Simulation summary

Task: estimate the GGA-PBEsol result for HfNb2CN2 (P3m1, #156).
Answer: E_form -1.23 eV/atom

Task: estimate the r²SCAN result for GdYSb2 (R-3m, #166) (remark: doubtful: it includes the strain energy of another functional's geometry).
Answer: E_form -1.38 eV/atom

Q: What does PET-OMAD-S (machine-learned potential) give for RbN2 (I4/mmm)?
A: The E_form is -0.20 eV/atom.

When GeSb2Te4 (layered tetradymite-like, R-3m) is measured, the formation enthalpy is -79.14 kJ/mol (298 K, silver-saturated, extrapolated from 455-505 K, EMF of galvanic cells).
Q: What does GGA-PBE give for GeSb2Te4 (I-4m2, #119) (remark: doubtful: it includes the strain energy of another functional's geometry)?
A: The E_form is 0.00 eV/atom.

Q: What does MACE-MPA-0 (machine-learned potential) give for BiO2 (I41/amd, #141)?
A: The E_form is -1.15 eV/atom.

Q: What does DFT-LDA give for TaMoS2Se2 (P-6m2, #187) (remark: doubtful: it includes the strain energy of another functional's geometry)?
A: The E_form is -0.92 eV/atom.

Q: What does GGA-PBE give for KLaHf2O6 (I-42m) (remark: doubtful: it includes the strain energy of another functional's geometry)?
A: The E_form is -3.31 eV/atom.

Task: estimate the PW91 result for ZnCuSn2O6 (Cm, #8) (remark: doubtful: it includes the strain energy of another functional's geometry).
Answer: E_form -1.27 eV/atom